Simulation summary

triclinic Ge4Se3S [P-1], point defect Co_Ge, chemically ordered alloy, 2i lattice site, coordination shell of 1 S and 2 Se with mean radius 2.53 Å by r2SCAN+rVV10 -> cobalt Bader net charge at a total defect charge of 0 0.82 e, cobalt Bader net charge at a total defect charge of -1 0.56 e
CoCl2(10-14) surface with one added formula unit of CoCl2, added Co atom (originally bonded to 4 Cl) carrying 2 NMe3, lateral cell area of 1.49 nm² by r2SCAN+rVV10 -> Bader charge q of the cobalt atom 1.17 e, Σq_Bader over the ligands 0.27 e, Co atom outward displacement 1.64 Å, shortest bond length between the Co atom and the surface 2.23 Å, number of surface bonds retained by the Co atom 2